Computed values

We ran PET-MAD, by classical dynamics on Hf3N in R-3c (element: N, temperature: 2000, vacancies: 2) (remark: an upper limit) and found that its log₁₀ of the nitrogen self-diffusion coefficient (or its upper limit) from molecular dynamics with a universal machine-learning potential at 2000 K with 2% of N sites vacant is -7.85 cm²/s.